| Crystal | Case | Functional | Remark | Result |
|---|---|---|---|---|
| cubic zinc-blende AlN with 12.5% of the cations substituted by Li and 12.5% by Ta | stress-free, Al36Li6Ta6N48 SQS supercell, one configuration | r²SCAN+rVV10 | not checked against measurements | cell length a 4.443 Å |
| perovskite CaTiO3 with 6 Ca replaced by Sr and 6 Ti by Zr in a supercell of 8 formula units | stress-free P1 structure, one SQS configuration, axes of the pseudocubic cell with a ≤ b ≤ c | PBEsol | not checked against measurements | a-axis length 4.006 Å; b-axis length 4.016 Å; c 4.054 Å; cell volume per formula unit 65.24 Å^3 |
| layered hexagonal (held flat) AlN with Mg on 12.5% of the cation sites and Hf on 12.5% of the cation sites, with the dopants filling whole columns along c | no external stress, supercell composition Al36Mg6Hf6N48 | r²SCAN+rVV10 | not checked against measurements | cell length a 3.365 Å; lattice parameter c 4.293 Å |
| AlN in the flat-layer P6_3/mmc-type hexagonal structure (planarity imposed), with Be on 16.7% and Si on 16.7% of cation sites | stress-free, Al32Be8Si8N48 SQS supercell, one configuration | r2SCAN | not checked against measurements | cell length a 3.205 Å; lattice parameter c 4.165 Å |
| HfO2 (polar orthorhombic, No. 29) doped with Si and Ti on 6.25% and 6.25% of the cation sites respectively | stress-free, Hf28Si2Ti2O64 SQS supercell, one configuration | r2SCAN | not checked against measurements; the polar phase is strongly distorted | cell length a 5.339 Å; b-axis lattice constant 4.970 Å; lattice parameter c 5.042 Å |
| (111) rs-MgO/rs-ZnO SL | P-3m1 structure, 2/1 cation layers per period, no external stress, a ≤ b ≤ c in pseudocubic notation | PBEsol | not checked against measurements | a-axis length 4.230 Å; b-axis length 4.230 Å; c 4.230 Å; cell volume per formula unit 18.92 Å^3; max(abs(α − 90°), abs(β − 90°), abs(γ − 90°)) 0.2 deg |
| HfO2 (polar orthorhombic, No. 29) doped with Ca and W on 6.25% and 6.25% of the cation sites respectively | stress-free, Hf28Ca2W2O64 SQS supercell, one configuration | PBEsol | not checked against measurements | cell length a 5.232 Å; b-axis lattice constant 5.027 Å; lattice parameter c 5.055 Å |
| perovskite BaTiO3 with 1 Ti replaced by Sc and 1 O by F in a supercell of 8 formula units | most favorable arrangement found, cell and ions relaxed, space group Cm (No. 8), referred to pseudo-cubic axes a ≤ b ≤ c | LDA | not checked against measurements | a-axis length 3.954 Å; b-axis length 3.954 Å; c 4.002 Å; cell volume per formula unit 62.56 Å^3; average inter-octahedral bond angle at the shared anions 174.3 deg; max(abs(α − 90°), abs(β − 90°), abs(γ − 90°)) 0.1 deg |
| Al0.75Sc0.25N in the flat-layer P6_3/mmc-type hexagonal structure (planarity imposed), with Mg on 4.17% and Hf on 4.17% of cation sites | stress-free, Al32Sc12Hf2Mg2N48 SQS supercell, one configuration | LDA | not checked against measurements | cell length a 3.404 Å; lattice parameter c 4.234 Å |
| Ba-deficient perovskite BaTiO3 with 1 Ba-site vacancy and 2 Ba-site Nd per 8 f.u. | lowest-energy configuration found, zero stress, space group P4mm, pseudocubic axes with a ≤ b ≤ c | LDA | not checked against measurements | a-axis length 3.887 Å; b-axis length 3.887 Å; c 3.916 Å; cell volume per formula unit 59.16 Å^3; average inter-octahedral bond angle at the shared anions 170.8 deg |
| wurtzite ZnO with Cd on 25% of the cation sites | (0001) film at 0% biaxial strain, one quasi-random Zn36Cd12O48 cell | r2SCAN | not checked against measurements | cell length a 3.330 Å; lattice parameter c 5.321 Å |
| Al-doped polar orthorhombic ZrO2 (Pca2₁) with Al on 12.5% of cation sites and charge-compensating vacancies on 3.12% of O sites | (111) film, +2% epitaxial strain, one Zr28Al4O62 SQS supercell | PBEsol | not checked against measurements; the polar phase is strongly distorted | cell length a 5.245 Å; b-axis lattice constant 5.036 Å; lattice parameter c 5.098 Å |